first intermediate in the aqueous cleavage of the Si-Ge bond of Si(GeH3)(OH)2-GeH3 (a cluster model of SiGe) by HF with HCl, 3 further explicit waters, etchant at 1 mol/L, its parts already together, associative path; at this point: adduct | ωB97M-V/SMD//B3LYP-D4 | Si-Ge WBO (bond to leaving group): 0.91 | intrinsic atomic orbital (IAO) charge on the Si center: 1.17 e | IAO atomic charge on the departing Ge atom: 0.17 e | WBI of the newly formed Si–F bond: 0.49
second intermediate in Si–Ge bond cleavage of SiH2(GeH3)-GeH3 (SiGe cluster model) by HF in water, 4 further explicit waters, etchant at 1 mol/L, associative path; at this point: with the bond broken and a new group on the center | ωB97M-V/SMD//B3LYP-D4 (remark: a structure keeps a stray imaginary mode) | Si-Ge WBO (bond to leaving group): 0.06 | intrinsic atomic orbital (IAO) charge on the Si center: 0.88 e | IAO atomic charge on the departing Ge atom: -0.29 e | WBI of the newly formed Si–F bond: 0.55